Simulation summary

| crystal | case | method | remark | energy relative to the preferred form with site symmetry mmm [eV] | average W nearest-neighbor distance [angstrom] | length of the shortest bond to tungsten [angstrom] | longest W nearest-neighbor bond length [angstrom] | shift of W away from its nominal lattice site [angstrom] |
|---|---|---|---|---|---|---|---|---|
| rutile GeO2 (P42/mnm) containing 1.5×10²¹ cm⁻³ substitutional W on Ge sites (4.17% site fraction) | periodic array of neutral dopants, at the undoped r2SCAN lattice, a competing form, site symmetry mmm | r²SCAN | not checked against measurements | 0.230 | 1.964 | 1.948 | 1.972 | 0.00 |